DFT results

HISS predicts that C on Si's site near the interface of pseudomorphic Si0.75Ge0.25 on Si(001) (3.4 Å into the Si from interface 1) (remark: one site in one model; shallow levels aren't counted) has an equilibrium defect charge state across the full band gap of Si₀.₇₅Ge₀.₂₅ of 0.00 e.